According to r2SCAN+rVV10, Ba6P3O in Cmc21 has a DOS at E_F of 0.24 per eV per atom.

According to DFT-r2SCAN, Mg4Rh2Bi5 in #10 has an unscreened free-carrier plasma energy ħω_p of 5.65 eV, a lowest unscreened intraband plasma energy over electric-field directions of 3.30 eV, a lowest plasmon frequency of 13.77 eV, a LSPR quality factor −ε′/ε″ (λ = 633 nm) of 0.72, a solar absorptance at zero transmittance of 29 % and a visible light transmission (VLT) through a 10 nm film of 27 %.

According to r2SCAN shifted to the HSE06 gap, CuGa2O4 in P4122 has a lowest photon energy with direct absorption coefficient α_dir ≥ 1 μm⁻¹ of 3.51 eV, a calculated absorption edge offset above E_g of 0.00 eV, a lowest photon energy with direct absorption coefficient α_dir ≥ 10 μm⁻¹ of 4.31 eV, an optical absorption coefficient for vertical transitions at a wavelength of 589 nm of 0.00 per μm and a limiting efficiency of a 0.5-micrometre-thick solar cell based on the direct absorption spectrum of 0.5 %.

According to DFT-r2SCAN, Sc2Hf2Al in #63 has a mean net atomic charge of Hf from Bader analysis of -0.01 e and a mean net atomic charge of Al from Bader analysis of -1.27 e.

According to DFT-HSE06, NdTbH2I4 in P-6m2 (remark: 4f levels left out) has a calculated smallest direct gap of 3.80 eV, a calculated energy gap including spin-orbit interaction of 3.41 eV and a calculated SOC-corrected minimum direct gap of 3.68 eV.

According to r2SCAN+rVV10, ZrH2Cl3 in #194 has a principal EFG component V_zz at the Zr site of -13.3 ×10²¹ V/m², an asymmetry parameter η of the Zr EFG tensor of 0.00, a magnitude of e²qQ/h at the Zr site of 56.6 MHz, a highest ν_NQR(Zr) of 17.0 MHz, a principal EFG component V_zz at the H site of 3.24 ×10²¹ V/m² and an asymmetry parameter η of the H EFG tensor of 0.00.

According to DFT-r2SCAN, MgZrAl2 in #123 has an interband imaginary permittivity ε″ at 3 eV of 15 and an interband imaginary permittivity ε″ at 5 eV of 11.

At the r2SCAN+rVV10 level, MnFe2Te3 in #11 shows a DOS at E_F of 0.45 per eV per atom.